Simulation summary

Task: estimate the HSE06 on r2SCAN geometries result for an H atom (neighbours Ga at 1.66 Å (which has 3 O), In at 2.19 Å (5 O), In at 2.44 Å (5 O); nearest O at 2.66 and 2.84 Å) at an O vacancy holding two H (charge +2; as one H on metal and a hydroxyl; the missing O was bonded to 2 In and 2 Ga; nearest metals Ga at 1.9 Å, In at 2.2 Å, In at 2.3 Å, Ga at 3.3 Å and Ga at 3.5 Å) in amorphous oxide of In and Ga in the atomic ratio 2:1 (remark: such values missed their lab check, which had only other elements; a learned potential made the glass).
Answer: ²H quadrupolar coupling constant (C_Q) 0.056 MHz and η (EFG) 0.50